Computed values

## Ag-In-Sn compound Ag6InSn (space group #123), substitutional mercury impurity at the indium site (Hg_In), 1 in 4
DFT (PBEsol) results
remark: doubtful: the k-mesh, or the interpolation on it, may be too coarse
electronic density of states near the Fermi level (within about 0.4 eV): 0.280 states/eV per atom

## TaSiC2 (space group P3m1)
RPBE results
electronic density of states near the Fermi level (within about 0.4 eV): 0.252 states/eV per atom

## Si2CGe (space group #156), neutral germanium monovacancy (V_Ge) (site 1 of 3), 36-atom cell
revPBE results
electronic density of states near the Fermi level (within about 0.4 eV): 0.175 states/eV per atom

## Ga2Al2N3As (space group #156), neutral antisite gallium on the aluminum sublattice (Ga_Al) (4-fold site), 32-atom cell
DFT (PBE) results
electronic density of states near the Fermi level (within about 0.4 eV): 0.169 states/eV per atom

## Sr-Ga-Hg compound Sr16GaHg15 (space group #225)
DFT (PBE) results
electronic density of states near the Fermi level (within about 0.4 eV): 0.693 states/eV per atom

## SbBN2 (space group P3m1), Se substituting for N (site 2 of 4), 6.25% Se
DFT-LDA results
electronic density of states near the Fermi level (within about 0.4 eV): 0.196 states/eV per atom

## Ti4S4Te3Se, sheet
DFT-LDA results
electronic density of states near the Fermi level (within about 0.4 eV): 0.672 states/eV per atom

## sodium platinum boride NaPt3B (space group #191), neutral boron monovacancy (V_B), 30-atom cell
r2SCAN meta-GGA results
electronic density of states near the Fermi level (within about 0.4 eV): 0.332 states/eV per atom

## lead zirconium ruthenium oxide Pb2ZrRuO6 (space group #87)
revTPSS results
electronic density of states near the Fermi level (within about 0.4 eV): 0.278 states/eV per atom
degree of spin polarisation around EF: -71.29 %
maximum site-projected spin moment: 1.389 Bohr magnetons

## L12 HfIr3, neutral iridium monovacancy (V_Ir), 32-atom cell
r2SCAN meta-GGA results
electronic density of states near the Fermi level (within about 0.4 eV): 0.745 states/eV per atom

## ordered SnS0.5Se0.5Te (space group #156), substitutional iodine impurity at the tellurium site (I_Te) (site 2 of 2), 1 in 8
PBE+D3(BJ) results
electronic density of states near the Fermi level (within about 0.4 eV): 0.351 states/eV per atom

## NbWS2Se2 (space group P3m1), neutral S-on-Se antisite (next to 3 W), 24-atom cell
DFT-LDA results
remark: doubtful
electronic density of states near the Fermi level (within about 0.4 eV): 0.382 states/eV per atom

## Ti2IrNiGe2 (space group Pmn21)
DFT (PBEsol) results
electronic density of states near the Fermi level (within about 0.4 eV): 0.662 states/eV per atom

## WMo3N4 (space group P-3m1), neutral N vacancy (next to 3 Mo and 3 W), 32-atom cell
DFT (PBE) results
electronic density of states near the Fermi level (within about 0.4 eV): 0.416 states/eV per atom

## niobium molybdenum nitride NbMoN2 (space group #25)
RPBE results
electronic density of states near the Fermi level (within about 0.4 eV): 0.399 states/eV per atom

## InAl5As6 (space group P-3m1)
r2SCAN meta-GGA results
electronic density of states near the Fermi level (within about 0.4 eV): 0.209 states/eV per atom

## lithium manganese arsenide LiMnAs (space group #129), neutral antisite lithium on the arsenic sublattice (Li_As), 24-atom cell
RPBE results
electronic density of states near the Fermi level (within about 0.4 eV): 0.516 states/eV per atom
degree of spin polarisation around EF: -7.54 %
net spin magnetic moment per cell: 15.6 Bohr magnetons
maximum site-projected spin moment: 2.524 Bohr magnetons

## Fe-Ga compound Fe3Ga (space group #123), substitutional aluminum impurity at the gallium site (Al_Ga), under -0.75% of biaxial strain in the (001) plane, 1 in 8
DFT (PBEsol) results
electronic density of states near the Fermi level (within about 0.4 eV): 0.659 states/eV per atom
degree of spin polarisation around EF: -20.64 %
net spin magnetic moment per cell: 54.45 Bohr magnetons
maximum site-projected spin moment: 2.312 Bohr magnetons

## half-Heusler MgCuSn
DFT-LDA results
electronic density of states near the Fermi level (within about 0.4 eV): 0.317 states/eV per atom

## Si7CGe6 (space group Cm), Ga substituting for Si (site 3 of 7), 7.14% Ga
DFT-LDA results
electronic density of states near the Fermi level (within about 0.4 eV): 0.134 states/eV per atom

## ordered Hf0.5Zr0.5MoSi (space group #26), neutral interstitial oxygen (O_i), 24-atom cell
DFT (PBEsol) results
electronic density of states near the Fermi level (within about 0.4 eV): 0.453 states/eV per atom

## Tl-Pb compound TlPb (space group #166), substitutional gallium impurity at the thallium site (Ga_Tl), 25% Ga
DFT (PBE) results
electronic density of states near the Fermi level (within about 0.4 eV): 0.442 states/eV per atom

## VSSe (space group #156)
DFT-LDA results
electronic density of states near the Fermi level (within about 0.4 eV): 0.609 states/eV per atom
degree of spin polarisation around EF: -10.60 %
maximum site-projected spin moment: 0.829 Bohr magnetons

## molybdenum boride Mo3B (space group #63), substitutional oxygen impurity at the boron site (O_B), 1 in 6
DFT (PBE) results
electronic density of states near the Fermi level (within about 0.4 eV): 0.673 states/eV per atom

## In2V2O3S3 (space group #5)
DFT (PBE) results
electronic density of states near the Fermi level (within about 0.4 eV): 0.391 states/eV per atom
degree of spin polarisation around EF: 80.83 %
maximum site-projected spin moment: 1.373 Bohr magnetons

## NiCu2Li (space group P4/mmm), Mg substituting for Li, 1 in 8
DFT (PBE) results
electronic density of states near the Fermi level (within about 0.4 eV): 0.444 states/eV per atom

## ZrTiSe2Te2, I substituting for Se (next to 2 Ti and 1 Zr) in a sheet, 25% I
DFT-LDA results
electronic density of states near the Fermi level (within about 0.4 eV): 0.460 states/eV per atom

## face-centered cubic Au
PW91 results
remark: doubtful
electronic density of states near the Fermi level (within about 0.4 eV): 0.259 states/eV per atom

## ordered Hf0.5Zr0.5C (space group #59), neutral hafnium monovacancy (V_Hf), 32-atom cell
DFT-LDA results
electronic density of states near the Fermi level (within about 0.4 eV): 0.255 states/eV per atom

## TiZrNbN3 (space group Fmm2)
revPBE results
electronic density of states near the Fermi level (within about 0.4 eV): 0.455 states/eV per atom

## TiSiGe (space group #13)
revPBE results
electronic density of states near the Fermi level (within about 0.4 eV): 0.351 states/eV per atom

## β-Ti3Au (space group #223), substitutional platinum impurity at the gold site (Pt_Au), 1 in 8
DFT-LDA results
electronic density of states near the Fermi level (within about 0.4 eV): 1.167 states/eV per atom